| Compound | Space group | System | Method | Remark | Result |
|---|---|---|---|---|---|
| CoNi3Si8 | Pmmm, orthorhombic | strained +2.25% in shear between [001] and [100] | GFN1-xTB (tight binding) | - | strain-induced change in total energy -0.034 meV atom⁻¹; shear stress σs 0.024 GPa |
| L10 FePt | P4/mmm | -1% biaxial strain in the (001) plane | SevenNet-0 (machine-learned potential) | - | strain-induced change in total energy 2.259 meV atom⁻¹; direction-averaged in-plane stress σip (positive for tension) -2.677 GPa |
| Na2TeO3 | Pma2, orthorhombic | +0.75% axial strain in the [100] direction | r²SCAN | doubtful: it includes the strain energy of another functional's geometry | strain-induced change in total energy 0.876 meV atom⁻¹ |
| SnGe7 | Cm, monoclinic | under biaxial strain of +2% in the (001) plane, other dimensions fixed | GFN1-xTB (tight binding) | - | strain-induced change in total energy 9.303 meV atom⁻¹; direction-averaged in-plane stress σip (positive for tension) 2.803 GPa |
| Rb2MgZnF6 | P4/mmm, tetragonal | under biaxial strain of +0.75% in the (001) plane | PET-OMAD-S (machine-learned potential) | - | strain-induced change in total energy 0.627 meV atom⁻¹; direction-averaged in-plane stress σip (positive for tension) 0.968 GPa |
| Pb2SnTiO6 | Amm2, orthorhombic | under biaxial strain of -1% in the (001) plane | PBEsol | - | strain-induced change in total energy 1.604 meV atom⁻¹; direction-averaged in-plane stress σip (positive for tension) -1.856 GPa |
| hexagonal-diamond Ge | P63/mmc | -0.5% uniaxial strain along [11-20] | revPBE | - | strain-induced change in total energy 0.198 meV atom⁻¹; uniaxial normal stress (compression negative) -0.556 GPa |
| HfTaSi2O8 | C2/m, monoclinic | under biaxial strain of -2.25% in the (100) plane | r²SCAN+D3(BJ) | - | strain-induced change in total energy 15.34 meV atom⁻¹; direction-averaged in-plane stress σip (positive for tension) -9.103 GPa |
| Hf3ZrO8 | P-4m2 | +2.4% biaxial strain in the (001) plane, other dimensions held | PET-OMAD-S (machine-learned potential) | - | strain-induced change in total energy 22.11 meV atom⁻¹; direction-averaged in-plane stress σip (positive for tension) 13.02 GPa |
| Cs2NaInCl6 | Fm-3m | -0.8% biaxial strain in the (001) plane | PET-OMAD-S+D3(BJ) (machine-learned potential) | - | strain-induced change in total energy 0.654 meV atom⁻¹; direction-averaged in-plane stress σip (positive for tension) -0.493 GPa |
| Ru3SiGe4 | P3m1, trigonal | under biaxial strain of -0.75% in the (0001) plane | PET-OMat-S (machine-learned potential) | - | strain-induced change in total energy 0.879 meV atom⁻¹; direction-averaged in-plane stress σip (positive for tension) -1.055 GPa |
| BaAg2SnSe4 | I222, orthorhombic | +1.5% axial strain in the [001] direction | PBE | - | strain-induced change in total energy 0.445 meV atom⁻¹; uniaxial normal stress (compression negative) 0.346 GPa |